Q: What does r2SCAN give for Fe(Co) in orthorhombic CoNiSb2Zr2 in #43 (on 1 of 4 sublattice sites)?
A: The density of states within about 0.4 eV of the Fermi energy is 0.413 states/eV per atom.

Q: What does r2SCAN give for V(Ca)^{0} (site 3 of 4) in orthorhombic Ca7GeN2Sn2 in #65 (supercell of 24 atoms)?
A: The density of states within about 0.4 eV of the Fermi energy is 0.400 states/eV per atom.

Task: estimate the r2SCAN+rVV10 result for a sheet of NaAlP2Se6 in C2 (1 layer).
Answer: VBM depth below vacuum 6.44 eV

Q: What does r2SCAN+rVV10 give for Mo(Te)^{0} (site 4 of 7) in monoclinic Mo3STe7Ti in #6 (supercell of 24 atoms)?
A: The density of states within about 0.4 eV of the Fermi energy is 0.520 states/eV per atom.